Computed values

| Formula | Space group | System | Theory | Result |
|---|---|---|---|---|
| Li3AuS2 | Ibam, #72 | gap: HSE06, wavelength: 589, thickness: 500 | r²SCAN+rVV10 | calculated Kane energy at the minimum direct band gap 0.28 eV |
| WMoS4 | Pmm2, #25 | - | r²SCAN+D4 | calculated Kane energy at the minimum direct band gap 2.05 eV; calculated absorption onset relative to the band gap 0.48 eV |
| GaSn2Br5 | P-1, #2 | gap: HSE06, wavelength: 589, thickness: 500 | DFT (r2SCAN) | calculated Kane energy at the minimum direct band gap 1.22 eV |
| NbOF2 | C2, #5 | gap: HSE06, wavelength: 589, thickness: 500 | DFT (r2SCAN) | calculated Kane energy at the minimum direct band gap 0.01 eV |
| InTiO(PO4) | Pna21, #33 | - | r²SCAN+rVV10 | calculated Kane energy at the minimum direct band gap 0.01 eV |
| Ge2ON2 | Cmc21 | gap: HSE06, wavelength: 589, thickness: 500 | r²SCAN+rVV10 | calculated Kane energy at the minimum direct band gap 1.42 eV |
| Sc2MoO6 | P-31m, #162 | - | r²SCAN+rVV10 | calculated Kane energy at the minimum direct band gap 0.84 eV |
| TeI3Br | Immm, #71 | - | DFT (r2SCAN) | calculated Kane energy at the minimum direct band gap 0.00 eV; calculated absorption onset relative to the band gap 0.27 eV |
| chalcopyrite CdSnP2 | I-42d | - | DFT (r2SCAN) | calculated Kane energy at the minimum direct band gap 3.85 eV; calculated absorption onset relative to the band gap 0.16 eV |
| Hg2TaOF4 | P-1 | - | r²SCAN+rVV10 | calculated Kane energy at the minimum direct band gap 3.58 eV |
| Ba2AgPI2 | P63/mmc | - | r²SCAN+rVV10 | calculated Kane energy at the minimum direct band gap 6.83 eV |
| β-TeO2 | - | - | DFT (r2SCAN) | calculated Kane energy at the minimum direct band gap 0.00 eV |
| anti-Ruddlesden–Popper Ba4As2O | I4/mmm, #139 | - | DFT (r2SCAN) | calculated Kane energy at the minimum direct band gap 2.30 eV; calculated absorption onset relative to the band gap 0.05 eV |
| GaO | P63/mmc, #194 | - | r²SCAN+rVV10 | calculated Kane energy at the minimum direct band gap 2.72 eV |
| AlSn4Ta3O13 | P1, #1 | - | DFT (r2SCAN) | calculated Kane energy at the minimum direct band gap 1.31 eV |
| KLiSiAs2 | I-4m2, #119 | - | DFT (r2SCAN) | calculated Kane energy at the minimum direct band gap 1.87 eV; calculated absorption onset relative to the band gap 0.18 eV |